The (010) surface of MnFe4Ni (Amm2) (8.5 Å film) was studied in GGA-PBEsol, where its work function equals 4.14 eV.
Within r²SCAN, a (110)-oriented surface of intermetallic Co<sub>2</sub>Pt<sub>2</sub>NiAl (P4mm) (5.7 Å slab) is found to have a work function of 4.95 eV.
A (100)-oriented surface of intermetallic CuIn (I4/m) (14.1 Å slab) was studied in r2SCAN+SOC, where its work function equals 4.20 eV.
A (110)-oriented surface of intermetallic V<sub>5</sub>WRu<sub>4</sub> (P4/mmm) (4.2 Å slab) was studied in GGA-PBEsol, where its work function equals 4.68 eV.
Within GGA-PBEsol, the (100) surface of Nb2S (P4/nmm) (5.0 Å film) is found to have a work function of 3.86 eV.
The (0001) surface of Pd3In (P63/mmc) (11.3 Å film) was studied in r²SCAN, where its work function equals 4.75 eV.
A (110)-oriented surface of Ru<sub>2</sub>IrSi<sub>3</sub> (ruthenium iridium silicide) (P4/mmm) (6.3 Å slab) was studied in GGA-PBEsol, where its work function equals 4.94 eV.
Within r2SCAN+D3(BJ), a (100)-oriented surface of CaMgSb<sub>2</sub> (calcium magnesium antimonide) (Pmmn) (6.5 Å slab) (remark: doubtful) is found to have a work function of 4.35 eV.
A (100)-oriented surface of Sr<sub>2</sub>Cu<sub>3</sub>O<sub>5</sub> (strontium copper oxide) (Cmmm) (3.9 Å slab) was studied in HSE06, where its work function equals 4.33 eV.
A (010)-oriented surface of BiTeS (C2/m) (8.5 Å slab) was studied in PBEsol+D3 (remark: doubtful), where its work function equals 4.55 eV.
A (10-10)-oriented surface of ScS (scandium sulfide) (P6<sub>3</sub>/mmc) (12.3 Å slab) was studied in SCAN+rVV10, where its work function equals 3.68 eV.
Within GGA-PBEsol, a (11-20)-oriented surface of intermetallic PtAgCu<sub>2</sub> (R-3m) (6.8 Å slab) is found to have a work function of 4.60 eV.